First-principles data

| crystal | symmetry | case | functional | remark | result |
|---|---|---|---|---|---|
| bilayer of GaSe-type GaInS2 (S-In-Ga-S from the bottom) on ZrS2 in AbC AbbA stacking | - | sites lettered from the bottom, anions in capitals, strained to a common lattice | rev-vdW-DF2 | not checked against measurements | interlayer distance between facing atomic planes 2.935 angstrom; change in electrostatic potential from the bottom vacuum to the top vacuum 378.4 mV; interlayer shear mode frequency in the rigid-layer approximation 18.1 cm-1; interlayer breathing mode frequency in the rigid-layer approximation 34.4 cm-1 |
| gaseous Pt(C2Me2)(CO)2 | - | name: (2-butyne)dicarbonylplatinum | ωB97X-D3(BJ) | - | zero-point vibrational energy (ZPVE) 2.805 eV |
| reaction TaH3Cp2* → TaH3(Cp)* + (Cp)* on N-terminated ε-TaN(10-11) | - | - | optB88-vdW//rev-vdW-DF2 | the same calculation in rev-vdW-DF2 missed its lab check; an adsorbate's ring lies on the surface, and has nearly left its metal; it probably has a faster way to split | forward activation barrier from the adsorbed reactant 0.52 eV |
| 4H-silicon carbide | P63mc | Ge–Al complex (Ge_Si–Al_Si), 4H polytype, charge 0, spin 1/2, on the hexagonal site of Si and the hexagonal site of Si, about C1 symmetry, nucleus: Si with 4 C at 1.88 to 1.89 Å, 7.88 Å from the atom with the most spin | HSE06 hybrid DFT | probably depends on the cell's size; rough, as it's sensitive to the k-mesh; the isotropic part lacks core polarization | ²⁹Si isotropic hyperfine coupling constant 15.6 MHz; anisotropic part b of the silicon-29 hyperfine interaction (where A∥ = a + 2b) -2.45 MHz |
| a-SiO2 (1.4 free OH nm⁻²) | - | etch step (*O)2SiF2 + HCl(g) → (*O)SiClF2 + *OH (HCl breaking the Si-O back bond; once the site has reacted with 1 HF), at the Si that starts bonded to F at 1.58, F at 1.58, O at 1.59 and O at 1.61 Å, whose 1.59 Å bond breaks, 1.45 nm² cell | transition-state theory on rev-vdW-DF2//r2SCAN+rVV10 | r2SCAN+rVV10 missed its lab check on barriers; one patch of a glass that a learned potential made; one site of one small amorphous model; the surface is metastable, as it has a lower form | log base 10 of the number of barrier crossings per second per open site from the gas at 25 °C and 1 Torr -15.8; log base 10 of the number of barrier crossings per second per open site from the gas at 250 °C and 1 Torr -8.4; log base 10 of the number of barrier crossings per second per open site from the gas at 600 °C and 1 Torr -4.3; base-10 logarithm of the first-order rate constant in s⁻¹ for reaction of the adsorbed reactant at 25 °C -11.4; base-10 logarithm of the first-order rate constant in s⁻¹ for reaction of the adsorbed reactant at 250 °C -1.7; base-10 logarithm of the first-order rate constant in s⁻¹ for reaction of the adsorbed reactant at 600 °C 3.4 |
| surface-fluorinated (-111)-oriented monoclinic HfO2 (fluorine areal density 18.3 nm⁻²) | - | surface Hf atom (bonded to 4 F and 4 O; 2.2 Å below the adsorbate-free surface's top heavy atom; one of 2 alike) beside intact adsorbed TiCl4, coverage 0.76 per nm² | HSE06 ΔSCF on r2SCAN+rVV10 geometries | its lab check passed, but had no case like this; the surface is metastable, as it has a lower form; partly dissociated, with a bond stretched by over 18%; a bond of the surface opens; less sure for a transition metal in a compound | binding energy offset of the hafnium 4f7/2 photoemission peak from the substrate's own peak 1.00 eV |
| •N=Si2 center near the Si3N4 interface with polar Al0.25Ga0.75N surfaces | - | 5.4 Å into the amorphous Si3N4 from interface 1, the metal face, (0001), of Al0.25Ga0.75N against Si3N4 | TASK | one site in one model; the same calculation in HSE06 missed its lab check | Fermi level position above the Al0.25Ga0.75N VBM where the stable charge state changes between +1 and 0 0.98 eV; Fermi level position above the Al0.25Ga0.75N VBM where the stable charge state changes between 0 and -1 1.48 eV |
| loss of one Cl atom from adsorbed MoCl5 to the Mo(321) surface, leaving MoCl4* and Cl*, at a silicon precoverage of 5.4 atoms per nm² | - | 1.11 nm² cell | rev-vdW-DF2 | this method missed its lab check on clean surfaces' barriers; an adsorbed state may be short-lived; it may split as it lands | forward activation barrier from the adsorbed reactant 0.03 eV |
| AlN(0001) surface with NH2 on 75 % of the outermost Al atoms and NH3 on the remaining 25 % | - | recoil ejection of Al(NH2) from the surface, kick along the outward normal to the group Al(NH2) as a whole, which has 3 Al-N bonds to the surface and whose Al lies 2.42 Å below the highest atom, 1.00 nm² cell at 0 K, one trajectory after a recoil of 13.92 eV, the departing fragment being the kicked atoms with any ligands that hung on them, less any that have broken away | r2SCAN molecular dynamics | may be off, as the trajectory didn't conserve energy well | surface-ward force on the departing fragment at 372.81 fs 1.72 eV/Å; surface-ward force on the departing fragment at 416.59 fs 1.11 eV/Å |
| amorphous In-Ga oxide (In:Ga = 1:2) | - | Ga atom (with a share of the trapped electrons; neighbours O at 1.86, 1.93 and 2.01 Å; nearest metal Ga at 2.59 Å; 2.78 Å from the defect) at interstitial H (charge -1; as a hydroxyl; nearest metals Ga at 2.5 Å, In at 2.7 Å, Ga at 2.8 Å, Ga at 3.0 Å and In at 3.1 Å) | r2SCAN meta-GGA | not checked against measurements; a learned potential made the glass; metals trap two of the electrons, and in HSE06 such forms are almost never as stable as charge +1; without the cell's charged background, about 0.2 eV higher per unit of positive charge; with the core hole its sign may differ | initial-state Ga 1s binding energy relative to the average for gallium in the defect-free film -0.21 eV; Ga 1s binding energy shift without final-state effects, relative to the same atom in the absence of the defect -0.12 eV |
| hexagonal rhenium (Re) | P63/mmc | one oxygen atom captured by a single vacancy | PBEsol on rescaled r2SCAN geometries | not checked against measurements | log10 of the vacancy concentration per host atom required to trap 50% of the O at 100 °C -31.4; log10 of the vacancy concentration per host atom required to trap 50% of the O at 400 °C -17.6; log10 of the vacancy concentration per host atom required to trap 50% of the O at 800 °C -11.2 |
| wurtzite gallium(III) nitride | - | H–F complex (H_i–F_N), net spin 0 μB at charge +3 and 1 μB at charge +2 | r2SCAN meta-GGA | one charge is never the lowest (negative U); the pair isn't bound at some charges; this method missed its lab check | (2+/3+) defect level above the top of the valence band 1.96 eV; (2+/3+) defect level below the bottom of the conduction band 0.40 eV |
| bare monoclinic ZrO2(001) | - | ordered monolayer of the carboxylic acid C19H38O2 (R-COOH → RCOO* + H*, R = octadecyl, H* on a surface anion) | rev-vdW-DF2 | this kind of calculation missed its lab check; at one density or more, includes a rearrangement of the surface | optimal packing density in terms of energy per molecule, comparing 2.48 and 3.73 2.48 molecules/nm² |
| the reaction SiClCH3* → SiCH3* + Cl* on Ni/Si-terminated NiSi(010) (axes b < a < c) | - | - | RPBE//rev-vdW-DF2 | the surface itself rearranges; the barrier may be too low, as DFT didn't follow the whole path | forward activation barrier from the adsorbed reactant 0.45 eV |
| aqueous Y(OH)F(H2O)-OY(OH)2(H2O) + H2O2 reaction (Y–O cleaved, etchant O–O bond preserved, Y2O3 cluster model) | - | 3 further explicit waters, etchant at 1 mol/L, a path on which the metal first binds the new group | LC-ωPBE-D3(BJ)/SMD//B3LYP-D4 | this method missed its lab check; includes the metal's uptake of water; the metal may hold too few waters; forms with a further bridge, which can be much lower, were left out | ΔG of the reactant complex vs. separated reactants (25 °C) -79.2 kJ/mol; first transition-state free energy with respect to infinitely separated reactants (yttrium–oxygen bond formation and hydrogen transfer, 25 °C) -60.7 kJ/mol; G(intermediate) − G(separated reactants) at 25 °C (bond intact, new non-aqua ligand on the metal) -90.7 kJ/mol; Gibbs energy of the Y–O cleavage transition state (TS2) at 25 °C measured from the reactants at infinite separation -52.6 kJ/mol; G_rel of the product complex (25 °C, reference: infinitely separated reactants) -66.9 kJ/mol |
| α-In2Se3-type monolayer AlInTe3 (Te-Al-Te-In-Te, bottom to top) | - | the polar form is the one with its fourfold metal below, in the reversed form with its fourfold metal above, on the polar form's lattice | r2SCAN+rVV10 | not checked against measurements | valence band maximum at 0.36 of the way from Γ to M relative to the upper vacuum level -4.894 eV; energy of the conduction band bottom at 0.95 of the Γ-to-M distance, measured from the vacuum level above -3.589 eV |
| cubic hafnium mononitride (HfN) | Fm-3m | Cd at an interstitial site (Cd_i) | optB86b-vdW on r2SCAN geometries | not checked against measurements; it pushes an atom of N off its site | solution energy of Cd relative to bulk Cd 12.14 eV |
| non-crystalline In-Ga oxide of metal composition In:Ga = 3:1 | - | In atom (bonded to 5 O and 1 H; to 6 O without the defect; 2.28 Å from the defect) at interstitial H (charge -1; as H on metal; nearest metals Ga at 1.6 Å, In at 2.3 Å, In at 3.0 Å, Ga at 3.4 Å and In at 3.5 Å) | r2SCAN meta-GGA | such values missed their lab check, which had only other elements; a learned potential made the glass; usually not the lowest form at this charge; includes a lasting rearrangement of the glass | ¹¹⁵In quadrupolar coupling constant C_Q 243 MHz; electric field gradient asymmetry parameter 0.57 |
| Al(C2H5)3* → Al(C2H5)2* + C2H5* step on Al-terminated Al3Ti(110) already holding 5.0 C2H5* per nm² | - | 1.4 nm² cell | r2SCAN+rVV10//rev-vdW-DF2 | the same calculation in rev-vdW-DF2 missed its lab check on clean surfaces' barriers; it may split as it lands; the layer rearranges into a higher form than its reference, and a lower one may exist; further bonds break past the saddle | forward activation barrier from the adsorbed reactant 0.90 eV |
| beta-Si3N4 (10-10) (clean surface) | - | surface Si atom (bonded to 3 N, and to Cl of the adsorbate; 0.3 Å above the adsorbate-free surface's top heavy atom) beside intact adsorbed SiH2Cl2, coverage 0.76 per nm² | r2SCAN on r2SCAN+rVV10 geometries | at best metastable, as a reacted form is lower | net Bader charge of the silicon atom in the ground state 3.03 e; Q_Bader of Si (final state, incl. core-hole charge) 2.88 e |
| unsupported 8-cation-layer Hf0.5Zr0.5O2 (112) slab cleaved from the tetragonal P42/nmc phase | - | indexed on a 3.6 × 3.6 × 5.2 Å cell, Hf and Zr in alternate planes, with 1 × (O replaced by NH) on each face per 37 Å² cell | LDA on r2SCAN+rVV10 geometries | not checked against measurements; it may have no barrier to the lower form; sensitive to the arrangement of H; only metastable | abs. face-to-face vacuum-level offset 0.00 eV |
| H-terminated Si(111) (one H per top Si atom) with 2.6 HCl per nm² adsorbed | - | 1.15 nm² cell | r2SCAN+rVV10 | a rebuilt layer, which a real surface needn't reach; this method missed its lab check on level shifts | E_HOMO of the slab's top half (vs. vacuum level) -5.33 eV; conduction band edge of the slab's upper half on the absolute (vacuum) scale -3.94 eV |
| a-Ga2O3 | - | 13 O atoms (those within 4 Å of the defect) at an O vacancy holding one H (charge +1; as H on metal; the missing O was bonded to 3 Ga; nearest metals Ga at 1.8 Å, Ga at 2.2 Å, Ga at 2.3 Å, Ga at 3.1 Å and Ga at 3.6 Å) | r2SCAN meta-GGA | not checked against measurements; a learned potential made the glass; without the cell's charged background, about 0.2 eV higher per unit of positive charge | mean initial-state chemical shift in O 1s binding energy with respect to the same sites in the defect-free host 0.10 eV |
| (0001)-oriented α-phase Al2O3 (initially adsorbate-free) with 2 Cl substituted per O removed, at 2.9 O removed per nm² | - | 1.37 nm² cell | r2SCAN+rVV10 | a rebuilt layer, which a real surface needn't reach; from a provisional projection | mean Cl-Al ICOHP for added Cl bonded to 1 Al -7.91 eV; ICOBI_avg (Cl–Al) for added Cl with 1 Cl–Al bonds 0.95 |
| gas-phase ligand exchange Ta((CH3)3CN)(N(CH3)2)3 + BH3 → TaH((CH3)3CN)(N(CH3)2)2 + BH2N(CH3)2 | - | - | r2SCAN-D4//ωB97X-D3(BJ) | not checked against measurements | enthalpy change of the reaction at 298 K -77.3 kJ/mol |
| intermediate in the aqueous cleavage of the Si-O bond of Si(C(CH3)3)(OH)2-OSiH3 (a cluster model of a low-k film or a silane's monolayer) by water | - | 3 further explicit waters, in pure water, associative path; at this point: adduct | ωB97M-V/SMD//B3LYP-D4 | - | bond order (Wiberg) of the Si–O linkage to the departing fragment 0.55; IAO net charge q(Si) of the central atom 1.73 e; charge of the departing O atom in the intrinsic atomic orbital basis -1.04 e |
| c-boron nitride | - | Mg–C complex (Mg_B–C_B), charge +1, spin 1/2, about Cs symmetry, nucleus: C with 4 N at 1.44 to 1.52 Å, part of the defect, 4.3 Å from the atom with the most spin | r2SCAN on HSE06 geometries | in a test radical the isotropic part was over 25% off the all-electron value | isotropic ¹³C hyperfine coupling constant -0.52 MHz; dipolar part of the ¹³C hyperfine interaction, (A∥ − A_iso)/2 0.26 MHz |
| the aqueous cleavage of the Si-N bond of SiF3-N(SiH3)2 (a cluster model of silicon nitride) by H3PO4 | - | 2 further explicit waters, etchant at 1 mol/L, associative path | PBE0-D3(BJ)/SMD//B3LYP-D4 | this method missed its lab check; the change with temperature is unreliable; ωB97M-V's Si-N barriers are far below those from measured etch rates | base-10 logarithm of the per-bond Eyring rate in s⁻¹ at 80 °C and an etchant concentration of 1 mol L⁻¹ 4.9; base-10 logarithm of the per-bond Eyring rate in s⁻¹ at 160 °C and an etchant concentration of 1 mol L⁻¹ 4.3 |
| diamond (carbon) | - | substitutional Rh (Rh_C), net spin 1 μB at charge 0 and 0 μB at charge -1 | HSE06 hybrid DFT | the spin is unsure; such values missed their lab check | luminescence band width at 0 K for capture of a hole by the defect with charge -1 0.24 eV |
| amorphous InGaZnO_x (In/Ga/Zn molar ratio 2/1/1) | - | O atom (neighbours Ga at 1.84 Å (which has 4 O), Zn at 1.88 Å (4 O), In at 2.23 Å (4 O); 3.18 Å from the defect) at an O vacancy holding one H (charge -1; as H on metal; the missing O was bonded to 2 In and 1 Ga; nearest metals In at 2.0 Å, In at 2.1 Å, Ga at 2.1 Å, Zn at 2.7 Å and Zn at 3.2 Å) | LAK ΔSCF on r2SCAN geometries | not checked against measurements; a learned potential made the glass; it may ionize in a larger cell; metals trap two of the electrons, and in HSE06 such forms are almost never as stable as charge +1; without the cell's charged background, about 0.2 eV higher per unit of positive charge | XPS chemical shift ΔEb of the O 1s level relative to its mean in the defect-free film 0.02 eV |
| InGaZnO4 (amorphous, surface OH: 6.9 nm⁻²) | - | band of the rock of CH3 bonded to Al (the lower in wavenumber of 2 such; 2 modes per cell) at the reacting site before the step O-H* + O-AlMe2* → (O)2AlMe* + CH4 (earlier: AlMe3 monomer binds at O-H and loses Me as CH4), 1.2 nm² cell | DFT (PBEsol) | such values missed their lab check in r2SCAN+rVV10; one small patch, and a learned potential made the glass | intensity-weighted harmonic frequency ΣI_iω_i/ΣI_i 581 cm-1 |
| amorphous Ga-Zn oxide (Ga:Zn = 1:5) | - | Zn atom (with a share of the trapped electrons; neighbours O at 1.92, 1.94 and 2.01 Å; nearest metal Zn at 2.47 Å; 4.43 Å from the defect) at interstitial H (charge -1; as a hydroxyl; nearest metals Ga at 2.2 Å, Ga at 2.5 Å, Zn at 2.6 Å, Zn at 2.6 Å and Zn at 2.9 Å) | HSE06 ΔSCF on r2SCAN geometries | not checked against measurements; a learned potential made the glass; it may ionize in a larger cell; metals trap two of the electrons, and in HSE06 such forms are almost never as stable as charge +1; without the cell's charged background, about 0.2 eV higher per unit of positive charge | XPS chemical shift ΔEb of the Zn 2p level relative to its mean in the defect-free film -0.27 eV |